With DFT-PBEsol, we obtain for rutile SnO₂ (P4₂/mnm, tetragonal) (+2% uniaxial strain along [001]) an energy relative to the unstrained structure of 4.251 meV per atom and a longitudinal stress in uniaxial tension (+) or compression (−) of 5.612 GPa.

Calculations on 2H delafossite CuInO₂ (+1.2% biaxial strain in the (0001) plane) with DFT-PBE yield an energy relative to the unstrained structure of 2.178 meV per atom and an average in-plane normal stress (+ tensile, − compressive) of 2.002 GPa.

Calculations on WMo₂CrN₄ (P3m1, trigonal) (-1.5% biaxial strain in the (0001) plane, other dimensions held) with MACE-MPA-0 (machine-learned potential) yield an energy relative to the unstrained structure of 13.27 meV per atom and an average in-plane normal stress (+ tensile, − compressive) of -15.33 GPa.

With PET-MAD-S 1.6 (machine-learned potential), we obtain for Ag₂InSn (Cmmm, orthorhombic) (-2% biaxial strain in the (010) plane) an energy relative to the unstrained structure of 6.186 meV per atom and an average in-plane normal stress (+ tensile, − compressive) of -2.463 GPa.

Calculations on WMo₃ (P2/m, monoclinic) (+2.4% uniaxial strain along [001]) with DFT-PBEsol (remark: doubtful) yield an energy relative to the unstrained structure of 9.212 meV per atom.

Calculations on Cu₂PbO₂ (C2/c, monoclinic) (-1.5% biaxial strain in the (010) plane) with DFT (r2SCAN) yield an energy relative to the unstrained structure of 2.077 meV per atom and an average in-plane normal stress (+ tensile, − compressive) of -1.390 GPa.

With DFT-PBE, we obtain for Ba2ZnSb2 (Ibam) (-0.5% biaxial strain in the (001) plane) an energy relative to the unstrained structure of 0.485 meV per atom and an average in-plane normal stress (+ tensile, − compressive) of -0.437 GPa.

Calculations on Ti₃GeO₈ (Cmmm, orthorhombic) (+1.2% biaxial strain in the (010) plane) with MACE-MPA-0 (machine-learned potential) yield an energy relative to the unstrained structure of 4.984 meV per atom and an average in-plane normal stress (+ tensile, − compressive) of 6.227 GPa.

Calculations on C40 CrSi₂ (P6₂22, hexagonal) (+3% uniaxial strain along [0001]) with DFT-PBEsol yield an energy relative to the unstrained structure of 11.54 meV per atom and a longitudinal stress in uniaxial tension (+) or compression (−) of 10.37 GPa.

With SevenNet-l3i5+D3(BJ) (machine-learned potential), we obtain for W₄SeS₇ (R3m, rhombohedral) (+1% biaxial strain in the (0001) plane, other dimensions held) an energy relative to the unstrained structure of 3.015 meV per atom and an average in-plane normal stress (+ tensile, − compressive) of 2.680 GPa.

Calculations on In2S3 (R-3m) (+2% uniaxial strain along [1-100], other dimensions held) with PET-OMat-S+D3(BJ) (machine-learned potential) yield an energy relative to the unstrained structure of 2.999 meV per atom and a longitudinal stress in uniaxial tension (+) or compression (−) of 2.134 GPa.

With PET-MAD-S 1.6 (machine-learned potential), we obtain for BaSr₂Nb₃O₉ (P4/mmm, tetragonal) (-2.25% biaxial strain in the (001) plane) an energy relative to the unstrained structure of 17.67 meV per atom and an average in-plane normal stress (+ tensile, − compressive) of -9.927 GPa.

With non-SCC DFTB (tight binding), we obtain for β-tridymite SiO2 (P63/mmc) (+1.6% biaxial strain in the (10-10) plane) an energy relative to the unstrained structure of 6.249 meV per atom and an average in-plane normal stress (+ tensile, − compressive) of 3.855 GPa.

With PET-OMAD-S (machine-learned potential), we obtain for Cd₃ZnTe₄ (Cm, monoclinic) (-3% biaxial strain in the (001) plane) an energy relative to the unstrained structure of 10.92 meV per atom and an average in-plane normal stress (+ tensile, − compressive) of -1.817 GPa.

Calculations on TaWCo₆ (P6̄m2, hexagonal) (+2% biaxial strain in the (10-10) plane) with EAM (force field) yield an energy relative to the unstrained structure of -0.538 meV per atom and an average in-plane normal stress (+ tensile, − compressive) of 1.808 GPa.

With PET-OMat-S (machine-learned potential), we obtain for HfMoWTiO8 (Pmmm) (+2% biaxial strain in the (100) plane, other dimensions held) (remark: doubtful: it relaxed to a cell whose proportions differ from the given one's by over 8%) an energy relative to the unstrained structure of 12.38 meV per atom and an average in-plane normal stress (+ tensile, − compressive) of 7.825 GPa.

Calculations on AuCu₃Sn₄ (P2/m, monoclinic) (+3% uniaxial strain along [100]) with SevenNet-l3i5 (machine-learned potential) yield an energy relative to the unstrained structure of 3.816 meV per atom and a longitudinal stress in uniaxial tension (+) or compression (−) of 1.926 GPa.

With MACE-MPA-0 (machine-learned potential), we obtain for Pb₂RuNbO₆ (P4/mmm, tetragonal) (+1% biaxial strain in the (001) plane) an energy relative to the unstrained structure of 2.131 meV per atom and an average in-plane normal stress (+ tensile, − compressive) of 2.485 GPa.

Calculations on Na₂LiS₃ (Amm2, orthorhombic) (-1% biaxial strain in the (001) plane) with SevenNet-l3i5 (machine-learned potential) yield an energy relative to the unstrained structure of 0.662 meV per atom and an average in-plane normal stress (+ tensile, − compressive) of -0.509 GPa.

Calculations on InGaSb2 (P3m1) (-1% uniaxial strain along [1-100]) with DFT-PBE yield an energy relative to the unstrained structure of 0.633 meV per atom and a longitudinal stress in uniaxial tension (+) or compression (−) of -0.581 GPa.

With PBE+D4, we obtain for MgZnF₄ (Cmmm, orthorhombic) (-2.25% biaxial strain in the (001) plane, other dimensions held) an energy relative to the unstrained structure of 7.803 meV per atom and an average in-plane normal stress (+ tensile, − compressive) of -5.329 GPa.

Calculations on CoNi₃Si₄ (R3, rhombohedral) (-1.5% biaxial strain in the (0001) plane) with MACE-MPA-0 (machine-learned potential) yield an energy relative to the unstrained structure of 5.084 meV per atom and an average in-plane normal stress (+ tensile, − compressive) of -5.043 GPa.

Calculations on 27R-SiC (R3m) (+1% uniaxial strain along [1-100]) with EDIP (force field) yield an energy relative to the unstrained structure of 1.224 meV per atom and a longitudinal stress in uniaxial tension (+) or compression (−) of 3.772 GPa.

With MACE-MPA-0 (machine-learned potential), we obtain for a 2D sheet of Hf₃S₂Se₂Te₂ (-1% biaxial strain in its plane) an energy relative to the unstrained structure of 1.700 meV per atom and an average in-plane stress σ2D (+ tensile, − compressive) of -0.654 N/m.